First-principles data

| Compound | Symmetry | System | Functional | Remark | Result |
|---|---|---|---|---|---|
| RuAl | Pm$\bar{3}$m | V_Al–F complex, 2 Al and 2 Ru neighbouring F, after migration of one Ru from its own sublattice to that of Al | r2SCAN+rVV10 on rescaled r2SCAN geometries | not checked against measurements; the lone vacancy reconstructs, with one Ru atom moved from its own site to a site of Al | binding energy of interstitial F to the vacancy (positive if they attract, without zero-point energy) 3.18 eV; binding energy of interstitial F to the vacancy (positive if they attract, with zero-point energy from r2SCAN) 3.20 eV |
| RuSi | Pm$\bar{3}$m | V_Si–F complex, 8 Ru and 6 Si around the fluorine atom | r²SCAN | not checked against measurements | binding energy of interstitial F to the vacancy (positive if they attract, without zero-point energy) 2.73 eV; binding energy of interstitial F to the vacancy (positive if they attract, with zero-point energy) 2.78 eV |
| IrAl | Pm$\bar{3}$m | V_Al–F complex, 8 Ir and 6 Al around the fluorine atom | RPBE on rescaled r2SCAN geometries | not checked against measurements; the real crystal is probably full of vacancies, unlike this ideal one | binding energy of interstitial F to the vacancy (positive if they attract, without zero-point energy) 1.83 eV; binding energy of interstitial F to the vacancy (positive if they attract, with zero-point energy from r2SCAN) 1.87 eV |
| Pd$_{2}$Si | P$\bar{6}$2m | V_Si–F complex, the lowest of the inequivalent Si sites, F next to 1 Si, host Si displaced off the lattice sites | PBEsol on rescaled r2SCAN geometries | not checked against measurements | binding energy of interstitial F to the vacancy (positive if they attract, without zero-point energy) 0.87 eV; binding energy of interstitial F to the vacancy (positive if they attract, with zero-point energy from r2SCAN) 0.87 eV |
| Rh | Fm-3m | F trapped at a vacancy, F next to 9 Rh | r²SCAN | not checked against measurements | binding energy of interstitial F to the vacancy (positive if they attract, without zero-point energy) 3.26 eV; binding energy of interstitial F to the vacancy (positive if they attract, with zero-point energy) 3.32 eV |
| Ag | Fm$\bar{3}$m | bound vacancy–fluorine pair, nearest neighbors of F: 12 Ag | PBEsol on rescaled r2SCAN geometries | not checked against measurements | binding energy of interstitial F to the vacancy (positive if they attract, without zero-point energy) 1.60 eV |
| OsAl | Pm$\bar{3}$m | V_Al–F complex, F with 2 Al neighbors, one Os vacates its site to form the antisite Os_Al | r2SCAN+rVV10 on rescaled r2SCAN geometries | not checked against measurements; the lone vacancy reconstructs, with one Os atom moved from its own site to a site of Al | binding energy of interstitial F to the vacancy (positive if they attract, without zero-point energy) 3.36 eV; binding energy of interstitial F to the vacancy (positive if they attract, with zero-point energy from r2SCAN) 3.38 eV |
| TaC | Fm$\bar{3}$m | V_Ta–F complex, F with 5 Ta and 7 C neighbors, host C shifted to off-lattice positions | r2SCAN+rVV10 on rescaled r2SCAN geometries | not checked against measurements | binding energy of interstitial F to the vacancy (positive if they attract, without zero-point energy) 2.93 eV; binding energy of interstitial F to the vacancy (positive if they attract, with zero-point energy from r2SCAN) 2.95 eV |